Calculated properties

r2SCAN on HSE06 geometries run on alpha-alumina (R-3c), ruthenium interstitial, charge +1, spin 1/2, about Ci symmetry, nucleus: Ru with 6 O at 2.08 to 2.23 Å and 2 Al at 2.23 to 2.24 Å, part of the defect and with the most spin (remark: not checked against measurements; the sign means little, as η is near 1) finished: quadrupole coupling eQVzz/h of ¹⁰¹Ru = -122 MHz
r2SCAN on HSE06 geometries run on monoclinic ZrO2 (P21/c), Ru on Zr's site, charge 0, spin 1, about C1 symmetry, nucleus: Ru with 6 O at 1.89 to 2.17 Å, part of the defect and with the most spin (remark: not checked against measurements) finished: quadrupole coupling eQVzz/h of ¹⁰¹Ru = 171 MHz